DFT results

Compound	System	Functional	Remark	Result
w-Al0.75Sc0.25N:Y with Y at 16.7% of cation sites	(0001) film at 0% biaxial strain, one quasi-random Al28Sc12Y8N48 cell, single domain	r2SCAN+rVV10	not checked against measurements	piezoelectric constant e33 2.54 C/m2; piezoelectric constant e31 -0.77 C/m2; piezoelectric constant e15 -0.31 C/m2; piezoelectric stress constant e31,f of a clamped thin film -2.44 C/m2
polar orthorhombic (Pca21) HfO2 with Nd on 6.25% of the cation sites and compensating vacancies on 1.56% of the O sites	(111) film at -2% biaxial strain, one quasi-random Hf30Nd2O63 cell, single domain, axis 1 the long one and 3 along the polarization as counted from fluorite	LDA	not checked against measurements	piezoelectric constant e33 -1.70 C/m2; piezoelectric constant e31 -0.81 C/m2; piezoelectric constant e32 -1.49 C/m2; piezoelectric constant e15 0.09 C/m2; piezoelectric constant e24 0.74 C/m2
polar orthorhombic ZrO2 (space group 29) with cation-site Fe at 18.8% and compensating O vacancies on 4.69% of the O sublattice	stress-free, one quasi-random Zr26Fe6O61 cell, single domain, axis 1 the long one and 3 along the polarization as counted from fluorite	r2SCAN+rVV10	not checked against measurements	piezoelectric constant e33 -3.26 C/m2; piezoelectric constant e31 -2.34 C/m2; piezoelectric constant e32 -3.00 C/m2; piezoelectric constant e15 -0.14 C/m2; piezoelectric constant e24 0.83 C/m2
polar orthorhombic (Pca21) HfO2 with Al on 6.25% of the cation sites and compensating vacancies on 1.56% of the O sites, with the dopants filling adjacent cation planes in turn, normal to the polar phase's b axis	stress-free, Hf30Al2O63 cell, single domain, axis 1 the long one and 3 along the polarization as counted from fluorite	HSE06	not checked against measurements	piezoelectric constant e33 -1.65 C/m2; piezoelectric constant e31 -2.55 C/m2; piezoelectric constant e32 -1.47 C/m2; piezoelectric constant e15 -0.41 C/m2; piezoelectric constant e24 0.52 C/m2